Computed values

[r²SCAN+rVV10] In2CuAgTe4 [#82]: constant-volume specific heat (Cv, 298 K) = 0.213 kJ/(kg K)
[DFT (r2SCAN)] NaCuSO4F [#15]: constant-volume specific heat (Cv, 298 K) = 0.703 kJ/(kg K)
[DFT (r2SCAN)] RbLaSi(CN2)4 [I-4]: constant-volume specific heat (Cv, 298 K) = 0.583 kJ/(kg K)
[r²SCAN+rVV10] GeSb4S7 [#11]: constant-volume specific heat (Cv, 298 K) = 0.356 kJ/(kg K)
[r²SCAN+rVV10] ZnBa2Si2S7 [#15]: constant-volume specific heat (Cv, 298 K) = 0.421 kJ/(kg K)
[r²SCAN+U] ZnMnTiP3O12 [#9]: constant-volume specific heat (Cv, 298 K) = 0.650 kJ/(kg K)
[r²SCAN+U] CrV(PO4)2F2 [P-1]: constant-volume specific heat (Cv, 298 K) = 0.700 kJ/(kg K)
[DFT (r2SCAN)] CaH2P4O12 [#14]: constant-volume specific heat (Cv, 298 K) = 0.763 kJ/(kg K)
[DFT (r2SCAN)] Ba2ZnScB3O9 [#2]: constant-volume specific heat (Cv, 298 K) = 0.478 kJ/(kg K)
[r²SCAN+rVV10] CsBr3 [#62]: constant-volume specific heat (Cv, 298 K) = 0.263 kJ/(kg K)
[r²SCAN+rVV10] K2NaInP2 [Ibam]: constant-volume specific heat (Cv, 298 K) = 0.510 kJ/(kg K)
[r²SCAN+rVV10] Sc2Se3 [#166]: constant-volume specific heat (Cv, 298 K) = 0.359 kJ/(kg K)